We ran GGA-PBEsol on a neutral hydrogen vacancy defect (VH) in KH2PO3S (Cm, monoclinic) (supercell size: 32 atoms, reference: pure elements) and found that its E_f is 2.44 eV.
When neutral oxygen at an interstitial site (O(i)) in ordered Sn0.1Ge0.9 (Cm, monoclinic) (supercell of 30 atoms) is calculated with GGA-PBEsol, the DOS within ~0.4 eV of EF is 0.061 states/eV per atom.
We ran MACE-MPA-0 (machine-learned potential) on InAgCs2BrCl5 (I4mm, tetragonal) and found that its V/N is 31.5 Å3/atom.
We ran PW91 on a (100) film of Mn2As (about 7 Å thick, with Cu for the outermost Mn) and found that its DOS within ~0.2 eV of EF is 0.668 states/eV per atom, its electron spin polarization in an energy window around EF is 10.61 % and its maximum site-projected spin moment is 3.142 Bohr magnetons.